Computed values

Crystal & Symmetry & Functional & Result \\
\hline
Fe1 Pt2 Zn1 & I4/mmm & DFT (r2SCAN) & distance between the nearest iron and platinum atoms 2.67 Å; distance between the nearest platinum and zinc atoms 2.67 Å \\
B4 Ir3 Rh2 Y2 & Fmmm & DFT (r2SCAN) & distance between the nearest rhodium and boron atoms 2.11 Å; distance between the nearest iridium and boron atoms 2.14 Å; distance between the nearest yttrium and boron atoms 2.98 Å \\
AlVO3 & P21/m & r2SCAN+U & distance between the nearest aluminum and oxygen atoms 1.76 Å; distance between the nearest vanadium and oxygen atoms 2.02 Å \\
Ni8 Sc3 Y1 & P3m1 & DFT (r2SCAN) & shortest Ni–Ni bond length 2.41 Å; distance between the nearest scandium and nickel atoms 2.78 Å; distance between the nearest yttrium and nickel atoms 2.88 Å \\
P2 Y1 Zn2 & P$\bar{3}$m1 & DFT (r2SCAN) & distance between the nearest zinc and phosphorus atoms 2.42 Å; distance between the nearest yttrium and phosphorus atoms 2.90 Å \\
Br2 Cl4 K2 Zr1 & C2/m & r2SCAN+rVV10 & distance between the nearest zirconium and chlorine atoms 2.47 Å; distance between the nearest zirconium and bromine atoms 2.63 Å; distance between the nearest potassium and chlorine atoms 3.25 Å \\
Ta4RhPt3 & C2/m & DFT (r2SCAN) & shortest Ta–Ta bond length 2.79 Å; shortest Pt–Pt bond length 2.81 Å; distance between the nearest rhodium and platinum atoms 2.81 Å \\
Ba1 Cu1 F7 Fe1 & Cc & r2SCAN+U & distance between the nearest copper and fluorine atoms 1.85 Å; distance between the nearest iron and fluorine atoms 1.88 Å; distance between the nearest barium and fluorine atoms 2.68 Å \\
Cs3TbDy2Se6 & C2/m & r2SCAN+rVV10 & distance between the nearest dysprosium and selenium atoms 2.88 Å; distance between the nearest terbium and selenium atoms 2.89 Å; distance between the nearest cesium and selenium atoms 3.56 Å \\
F8 La1 Na2 Sr1 & I$\bar{4}$m2 & DFT (r2SCAN) & distance between the nearest lanthanum and fluorine atoms 2.41 Å; distance between the nearest sodium and fluorine atoms 2.45 Å; distance between the nearest strontium and fluorine atoms 2.48 Å \\
CoTi3Sn2(PO4)6 & P1 & r2SCAN+U & distance between the nearest phosphorus and oxygen atoms 1.50 Å; distance between the nearest titanium and oxygen atoms 1.85 Å; distance between the nearest cobalt and oxygen atoms 2.01 Å; distance between the nearest tin and oxygen atoms 2.17 Å \\
Nb1 Ni1 Zn1 & P$\bar{6}$2m & DFT (r2SCAN) & distance between the nearest nickel and zinc atoms 2.49 Å; distance between the nearest niobium and nickel atoms 2.65 Å \\
Au4 In1 La1 & F$\bar{4}$3m & DFT (r2SCAN) & shortest Au–Au bond length 2.81 Å; distance between the nearest gold and indium atoms 3.31 Å; distance between the nearest lanthanum and gold atoms 3.31 Å \\
Cl9 Cr2 Cs3 Li1 & C2/m & r2SCAN+U+rVV10 & distance between the nearest chromium and chlorine atoms 2.35 Å; distance between the nearest lithium and chlorine atoms 2.54 Å; distance between the nearest cesium and chlorine atoms 3.49 Å \\
cesium trifluoromethoxide & P2$_{1}$/c & DFT (r2SCAN) & distance between the nearest carbon and oxygen atoms 1.22 Å; distance between the nearest carbon and fluorine atoms 1.40 Å; distance between the nearest cesium and oxygen atoms 3.06 Å \\
Al3 Ca2 Zn5 & Ibam & DFT (r2SCAN) & distance between the nearest zinc and aluminum atoms 2.50 Å; shortest Zn–Zn bond length 2.54 Å; distance between the nearest calcium and zinc atoms 3.19 Å \\